Calculated properties

Within r²SCAN, the (10-14)[1-210] symmetric tilt GB in hcp Re is found to have a d$_{min}$(Re-Re) of 2.51 angstrom.